Calculated properties

Task: estimate the HSE12s result for Ge1 Te2 (C2/c, No. 15).
Answer: calculated lowest direct band-gap energy E_dir 0.775 eV

Task: estimate the DFT-PBEsol result for the γ′-TiCo3 (311) surface (5.3 Å thick film).
Answer: calculated energy gap 0.00 eV